Ba2Ta7O9S (No. 129) by r²SCAN -> energy of formation -2.46 eV/atom
Nd2CuInS5 (Pnma) by r²SCAN -> energy of formation -1.62 eV/atom
Cs12HfSiTe2F16 (No. 166) by r²SCAN+rVV10 -> energy of formation -3.00 eV/atom
Ag2Al2TeSe3 (C2) by r²SCAN+rVV10 -> energy of formation -0.62 eV/atom
rock-salt PbSe (No. 225) by HSE -> energy of formation -0.61 eV/atom; vs observed: formation enthalpy -102.9 kJ/mol (298 K)
ZrPt2Cu (No. 59) by r²SCAN -> energy of formation -0.90 eV/atom
NiPt3Be2 (P4/mmm) by r²SCAN -> energy of formation -0.46 eV/atom
AgVO3 (No. 160) by r²SCAN+U -> energy of formation -1.64 eV/atom
K8Mg8IrBi7 (No. 99) by r²SCAN+rVV10 -> energy of formation -0.49 eV/atom
Mg3B2N4 (No. 68) by HSE -> energy of formation -0.97 eV/atom
SnV4O12 (P-1) by r²SCAN -> energy of formation -2.34 eV/atom
SnTe (No. 62) by r²SCAN -> energy of formation -0.24 eV/atom; vs observed: SnTe (Fm-3m): formation enthalpy -15.04 kcal/mol
LiMoO2 (No. 59) by r²SCAN+U -> energy of formation -2.03 eV/atom
Tb3Ir2Ge3 (No. 63) by r²SCAN -> energy of formation -1.02 eV/atom
Dy2Mn3Sb3O14 (C2/m) by r²SCAN+U -> energy of formation -2.35 eV/atom
SbAs3O6 (No. 19) by r²SCAN+rVV10 -> energy of formation -1.30 eV/atom
YScO3 (P63cm) by HSE -> energy of formation -3.71 eV/atom
Ti14W4B4C17 (P-3m1) by r²SCAN -> energy of formation -0.76 eV/atom
SrBe4O5 (C2) by r²SCAN -> energy of formation -2.96 eV/atom
Ru5ZnAl7 (No. 129) by r²SCAN -> energy of formation -0.69 eV/atom
RhSn12Ge2TaO32 (No. 69) by HSE -> energy of formation -1.70 eV/atom
FeVO4 (No. 152) by r²SCAN+U -> energy of formation -2.02 eV/atom; vs observed: FeVO4 (P-1): formation enthalpy -277.72 kcal/mol (298 K)
CdSn3O7 (No. 2) by r²SCAN -> energy of formation -1.68 eV/atom
Zr9Be8PbSi8Bi (No. 10) by r²SCAN -> energy of formation -0.71 eV/atom